formula & symmetry & case & expt. & theory & remark & result \\
\hline
zincblende magnesium selenide & - & Mo on the Mg site (MoMg), on 1 of 27 sublattice sites & undoped MgSe (zinc blende, F-43m): band gap = 4.05 eV (300 K) & HSE06 & doubtful: a hybrid seldom loses a moment, so this one has probably kept a false state from its start & calculated largest spacing between adjacent energy levels near the Fermi level 2.096 eV; total magnetization of the cell 0.000 Bohr magnetons; largest single-site spin moment (m$_{max}$) 0.000 Bohr magnetons \\
(110)-oriented post-perovskite NaCoF$_{3}$ surface & - & film thickness 5.7 Å & - & r2SCAN & - & surface energy per unit area 0.6 J/m^2 \\
Cd3 Hg2 Se2 Te3 & Cm & Sb on the Te site (SbTe) (next to 4 Cd), on 1 of 9 sublattice sites & - & optB88-vdW & - & substitutional energy 1.6 eV \\
Cr1 Hf2 N6 Zr3 & P-3m1 & - & - & PBEsol & - & DOS within ~0.4 eV of E$_{F}$ 0.292 states/eV per atom; spin polarization near the Fermi level -16.22 %; largest single-site spin moment (m$_{max}$) 1.752 Bohr magnetons \\
Pt4 S1 Se4 Te3 & Cm & neutral Se monovacancy (VSe) (site 4 of 4), 24-atom supercell, referenced to the pure elements & - & MACE-MPA-0 (machine-learned potential) & doubtful: it includes the strain energy of another functional's geometry & defect formation energy 1.5 eV \\
O16 Pd1 Si7 & P1 & distant dopant pair & - & SevenNet-l3i5 (machine-learned potential) & doubtful: the cells may differ in a second way, such as a distortion that only some of them made, so their differences needn't come from the stated change & pairwise interaction energy ΔE$_{int}$ (positive = repulsive) -0.021 eV \\
Mg1 Pd6 W1 & P4/mmm & neutral Pd monovacancy (VPd) (next to 2 Mg, 8 Pd and 2 W), cell size N$_{atoms}$ = 32 & - & PBEsol & - & DOS within ~0.4 eV of E$_{F}$ 0.476 states/eV per atom \\
Rh3In4 & R-3m & - & - & r2SCAN+SOC & - & calculated E$_{g}$ 0.0 eV \\
Ba1 O5 Rh1 Sr2 & Immm & - & - & SevenNet-0 (machine-learned potential) & - & volume per atom 16 Å³/atom \\
4H-tin disulfide & - & Rh on the Sn site (RhSn), on 1 of 8 sublattice sites & - & rev-vdW-DF2 & doubtful: it includes the strain energy of another functional's geometry & substitutional energy 0.3 eV \\
Mn1 Ni3 Pd1 & C2 & - & - & PBEsol & - & volume per atom 12 Å³/atom \\
NbWRh2Ni4 & Cmmm & - & - & HISS & - & calculated E$_{g}$ 0.0 eV \\
Al1 As1 Ga2 P2 & C222$_{1}$ & - & - & PBEsol & - & heat of formation -0.4 eV/atom \\
As1 Be1 Ge1 P1 & Cc & Si on the P site (SiP), on 1 of 8 sublattice sites & - & r2SCAN & - & a-axis lattice constant 7.511 angstrom; unit cell dimension b 7.457 angstrom; c 6.526 angstrom; average distance from the dopant site to its 4 nearest neighbors 2.313 angstrom; relative change in mean atomic volume 0.503 % \\
(101)-oriented Au2 Sn1 surface & I4/mmm & film thickness 10.2 Å & - & r2SCAN+SOC & doubtful: it includes the strain energy of another functional's geometry & surface energy per unit area 0.6 J/m^2 \\
Ba2AuP & I4/mmm & - & - & r2SCAN & - & isotropic shear modulus μ (Hill approximation) 23.49 GPa; isotropic Young's modulus in the Voigt–Reuss–Hill (VRH) scheme 59.28 GPa; stiffness matrix element C11 71.12 GPa; stiffness matrix element C12 33.80 GPa; stiffness matrix element C13 19.49 GPa; stiffness matrix element C33 85.33 GPa \\
strontium trisulfide (SrS$_{3}$) & P-42$_{1}$m & (100) face, film thickness 6.7 Å & - & HSE06 & - & EA 3.5 eV \\
polonium monosulfide (PoS) & P1 & - & - & HSE12s & - & calculated largest spacing between adjacent energy levels near the Fermi level 0.971 eV; calculated highest occupied to lowest unoccupied eigenvalue gap 0.971 eV \\
Nb3 W1 & P4/mmm & - & - & r2SCAN & - & DOS within ~0.4 eV of E$_{F}$ 1.074 states/eV per atom \\
(110)-oriented ordered W$_{0.5}$Mo$_{0.5}$Pd$_{2}$ surface & P4/mmm & film thickness 7.7 Å & - & r2SCAN & - & DOS within ~0.2 eV of E$_{F}$ 0.772 states/eV per atom \\
(010)-oriented Bi2 S2 Se1 surface & Immm & film thickness 5.5 Å & - & TM & doubtful: it includes the strain energy of another functional's geometry & surface energy per unit area 0.2 J/m^2 \\
Ge1 Hg4 S4 Si3 & Cm & - & - & r2SCAN & - & ΔH$_{mix}$ relative to HgGeS (Pmn21) and HgSiS (Pmn21) -1.710 meV per atom \\
Ba2TiS3Se & Immm & (010) surface, 12.2 Å film & - & HSE06 & - & calculated E$_{g}$ 0.8 eV \\
Nb1 Ta4 W11 & P-4m2 & neutral W monovacancy (VW) (site 3 of 7), cell size N$_{atoms}$ = 32 & - & r2SCAN & - & DOS within ~0.4 eV of E$_{F}$ 0.556 states/eV per atom \\